Calculations on Ga substituting for Si in Ag3SiTe4 (I-42m) (1 in 5) with DFT (r2SCAN) yield a lattice constant a of 6.241 angstrom, a c-axis lattice parameter of 12.56 angstrom, an average distance from the impurity site to the 4 nearest atoms of 2.631 angstrom and an atomic volume change ΔΩ/Ω0 of 0.173 %. Calculations on a lead-for-tin substitution in rhombohedral Au4 Ca3 Sn1 (R-3m) (substitution level 1/4) with DFT (r2SCAN) yield a lattice constant a of 5.038 angstrom, a c-axis lattice parameter of 24.85 angstrom, an average distance from the impurity site to the 14 nearest atoms of 3.318 angstrom and an atomic volume change ΔΩ/Ω0 of 0.770 %. With r2SCAN+rVV10, we obtain for a selenium-for-tellurium substitution (site 3 of 4) in trigonal Bi4 Ge1 Te7 (P-3m1) (substitution level 1/21) a lattice constant a of 4.350 angstrom, a c-axis lattice parameter of 24.21 angstrom, an average distance from the impurity site to the 3 nearest atoms of 2.878 angstrom and an atomic volume change ΔΩ/Ω0 of -0.698 %. Calculations on tetragonal ordered Ba0.5Sr0.5MgSi (P4mm) with DFT (r2SCAN) yield a lattice constant a of 4.592 angstrom and a c-axis lattice parameter of 7.723 angstrom.